{"compound": "La2Pt6Al", "space_group": "P-3m1, no. 164", "method": "r2SCAN meta-GGA", "average net Bader charge per La atom [e]": 1.66, "average net Bader charge per Pt atom [e]": -0.90, "average net Bader charge per Al atom [e]": 2.10}
{"compound": "RhTe6Cl3", "space_group": "R-3c, no. 167", "method": "r2SCAN+rVV10", "average net Bader charge per Rh atom [e]": -0.13, "average net Bader charge per Te atom [e]": 0.31, "average net Bader charge per Cl atom [e]": -0.59}
{"compound": "Sr4Rh2Zn3", "space_group": "C2/m, no. 12", "method": "r2SCAN meta-GGA", "average net Bader charge per Sr atom [e]": 1.08, "average net Bader charge per Rh atom [e]": -1.36, "average net Bader charge per Zn atom [e]": -0.53}
{"compound": "Zr2Ru6B", "space_group": "Fm-3m", "method": "r2SCAN meta-GGA", "average net Bader charge per Zr atom [e]": 1.67, "average net Bader charge per Ru atom [e]": -0.52, "average net Bader charge per B atom [e]": -0.23}
{"compound": "RaOsF6", "space_group": "R-3m", "method": "r2SCAN meta-GGA", "average net Bader charge per Ra atom [e]": 1.82, "average net Bader charge per Os atom [e]": 2.33, "average net Bader charge per F atom [e]": -0.69}
{"compound": "ScPtGaSi", "space_group": "C2/m", "method": "r2SCAN meta-GGA", "average net Bader charge per Sc atom [e]": 1.58, "average net Bader charge per Pt atom [e]": -1.79, "average net Bader charge per Ga atom [e]": 0.04, "average net Bader charge per Si atom [e]": 0.16}
{"compound": "ZrCu2", "space_group": "P6/mmm, no. 191", "method": "r2SCAN meta-GGA", "average net Bader charge per Zr atom [e]": 1.35, "average net Bader charge per Cu atom [e]": -0.68}
{"compound": "Ta3GaSi", "space_group": "Cmmm, no. 65", "method": "r2SCAN meta-GGA", "average net Bader charge per Ta atom [e]": 0.74, "average net Bader charge per Ga atom [e]": -0.96, "average net Bader charge per Si atom [e]": -1.26}